cobalt nickel antimonide (CoNi₉Sb₂) (P4/mmm) by r2SCAN => avg. Bader vol. (Co) 10.6 Å³, avg. Bader vol. (Ni) 11.2 Å³, avg. Bader vol. (Sb) 16.1 Å³
rhodium bismuth telluride (RhBi₄Te) (C2/c) by r2SCAN+rVV10 => Rh 4d partial density of states at the Fermi level per eV per Rh atom 0.49, Bi 6s partial density of states at the Fermi level per eV per Bi atom 0.018, Bi 6p partial density of states at the Fermi level per eV per Bi atom 0.35, Te 5s partial density of states at the Fermi level per eV per Te atom 0.027, Te 5p partial density of states at the Fermi level per eV per Te atom 0.32
strontium bismuth iron oxide (SrBiFeO₄) (P2₁/m) by r2SCAN+U => ΔE to next VB (same spin) 0.00 eV
palladium gallium arsenide (Pd₆Ga₂As) (P6̄2m) by r2SCAN => volume-normalized absorption cross section of a small nanosphere in water (400–700 nm) 17 μm²/μm³, volume-normalized absorption cross section of a small nanosphere in water (700–1350 nm) 6.9 μm²/μm³